{"compound": "B-tantala", "system": "interstitial Cu", "method": "HSE06 + a hydrogenic model with r²SCAN's band mass", "remark": "a lower state may be missing; less sure for a partly filled d or f shell; the host's gap is unsure; this method missed its lab check", "(+1/0) charge transition level above the VBM [eV]": 4.73, "(+1/0) charge transition level below the CBM [eV]": 0.03}